According to DFT-r2SCAN, ordered Pd2Si0.5Ge0.5 (#74) has a Ge–neighbour distance averaged over the 9 closest atoms of 2.610 Å.

At the DFT-r2SCAN level, Hf4Si3Ge (Pm) shows a Ge–neighbour distance averaged over the 9 closest atoms of 2.726 Å and a Si–neighbour distance averaged over the 9 closest atoms of 2.694 Å.

According to DFT-r2SCAN, Hf2TaNbSiGe (C2/c) has a Ge–neighbour distance averaged over the 9 closest atoms of 2.772 Å and a Si–neighbour distance averaged over the 9 closest atoms of 2.764 Å.